Simulation summary

[one-shot HSE06 on r2SCAN+rVV10 orbitals and geometries] substrate-free film comprising 5 (111) cation planes of the cubic HfO₂ crystal (P4̄3m), at -6% biaxial strain, bare, held to its symmetry (remark: not checked against measurements; keeps its phase only while its symmetry is held; the k-mesh can miss a band edge): electron affinity of the P+ face measured from the bulk EC = 2.15 eV, electron affinity from the bulk CBM at the negative polar surface = 2.46 eV